* CsK4Br5 [P4/nmm]: r²SCAN+rVV10 formation energy -2.0 eV per atom
* monoclinic Li$_3$AlHfO$_5$ [Cm]: r²SCAN formation energy -2.9 eV per atom
* orthorhombic Na$_3$CuO$_2$ [Ibam], non-spin-polarized: GGA-PBE formation energy -1.1 eV per atom
* orthorhombic zinc selenite [Pnma]: HSE formation energy -1.0 eV per atom; vs experiment: ZnSeO3 (phase not stated): formation enthalpy = -155.9 kcal/mol (298 K)